| compound | space group | system | functional | remark | E_a for diffusion ∥ a, including the formation energy, stoichiometric material at 300 °C [eV] | E_a of diffusion along [001], formation energy included, stoichiometric material at 300 °C [eV] |
|---|---|---|---|---|---|---|
| iridium monosilicide | Pnma | native Ir interstitial (Ir_i) | PBEsol | the same calculation in r2SCAN missed its lab check on diffusion in compounds; the perfect crystal would probably distort at 0 K; a lower path may exist; the crystal distorts easily, so it may depend on the cell; may not be converged with the cell's size | 4.04 | 4.04 |